- half-Heusler TaFeSb (F4̄3m): GGA-PBE hole eff. mass (directional harmonic avg.) 0.957 m_0, G_VRH 88.72 GPa, Young's modulus (Voigt–Reuss–Hill average) 227.9 GPa, elastic stiffness coefficient c11 327.9 GPa, elastic stiffness coefficient c12 100.4 GPa